Formula  System  Functional  Remark  Result
silicon (100) surface in the 2×1 reconstruction with one hydrogen atom at each end of every dimer  etch step F2(g) → F (on a further Si and a further Si) + F (on the site's neighbour Si), with the surface's Si-Si parted (the first reaction of F2 near the Si-Si back bond of (*Si)2(*SiH)SiH; biaxially strained by -2%), 1.14 nm² cell  r2SCAN+rVV10  its k-points omit Γ, so the gap may be too wide  E_HOMO − E_vac of the slab before reaction -5.05 eV; energy of the lowest unoccupied state of the initial slab, referenced to vacuum -3.39 eV
α-cristobalite SiO₂(101) slab with 4.9 single Si–OH groups per square nanometer of surface  reaction O-SiI3* + H2O → O-SiI2(OH)* + HI (co-reactant's ligand exchange; following O-H* + SiI4 → O-SiI3* + HI; the grafted Si is bonded to one O of the surface), 1.63 nm² cell  r2SCAN+rVV10  -  vacuum-aligned highest occupied eigenvalue of the slab in the final state without any gas-phase product -6.95 eV; post-reaction slab LUMO (vs. vacuum, any volatile product removed) -2.00 eV; reaction-induced change in the cell's outward surface dipole, with any gaseous byproduct removed, relative to the surface before the step 0.04 e Å
NH₂/NH-terminated β-Si₃N₄(0001) (6.0 and 6.0 nm⁻², respectively)  reaction N-H* + SiH3(NEt2) → N-SiH3* + HNEt2 (first ligand exchange), 1.50 nm² cell  r2SCAN+rVV10  -  vacuum-aligned highest occupied eigenvalue of the slab in the final state without any gas-phase product -4.54 eV; post-reaction slab LUMO (vs. vacuum, any volatile product removed) -0.64 eV; reaction-induced change in the cell's outward surface dipole, with any gaseous byproduct removed, relative to the surface before the step -0.24 e Å